Calculated properties

Within PBEsol, the band of the antisymmetric Si-O stretch of OH bonded to Si (mixed with the bend of OH bonded to Si; Si-O stretch of OH bonded to Si; one mode per cell) on amorphous SiO2 with 4.1 OH per nm² (1.5 nm² cell) (remark: not checked against measurements; one small patch, and a learned potential made the glass; rough, from few k-points) is found to have an in-plane infrared intensity Ix + Iy per cell of 26 km/mol.